formula	system	theory	remark	result
lone Mo adatom on two epitaxial Ag monolayers strained to the in-plane lattice of the underlying W(110)	-	transition-state theory on r2SCAN+rVV10	not checked against measurements; a lower site may have been missed; the added element's arrangement is assumed; the prefactor is assumed, and may be tenfold off	adatom-surface atom exchange rate per path at 25 °C 0.012 s⁻¹; adatom-surface atom exchange rate per path at 100 °C 8.7 s⁻¹; adatom-surface atom exchange rate per path at 250 °C 16000 s⁻¹; adatom-surface atom exchange rate per path at 400 °C 1e+06 s⁻¹
the gas-phase reaction SnH3(OtBu) → SnH2 + tBuOH	-	CCSD(T)//PBE0-D3(BJ)	not checked against measurements	reaction enthalpy change, ΔH_rxn (298 K) 88.8 kJ/mol
dissociation step *Rh(CO)2 → *Rh(CO) + *CO on the (110) facet of RhAl terminated by both Al and Rh	-	harmonic transition-state theory on rev-vdW-DF2	this method missed its lab check on barriers	log10 kf(200 °C) in s⁻¹ 6.3; log10 kf(300 °C) in s⁻¹ 7.5; log10 kf(400 °C) in s⁻¹ 8.4; log10 of the reverse reaction rate per site in s⁻¹ at unit coverages and 300 °C 10.1
non-crystalline Ga2O3	Ga atom (neighbours O at 1.86, 1.93, 1.95, 1.96 and 2.00 Å; nearest metal Ga at 2.81 Å; 2.33 Å from the defect) at interstitial H (charge +1; as a hydroxyl; nearest metals Ga at 2.3 Å, Ga at 2.3 Å, Ga at 2.8 Å, Ga at 2.8 Å and Ga at 3.2 Å)	LAK ΔSCF on r2SCAN geometries	not checked against measurements; a learned potential made the glass; without the cell's charged background, about 0.2 eV higher per unit of positive charge	Ga 2p core-level shift (CLS) from the mean Ga binding energy in the pristine film 0.57 eV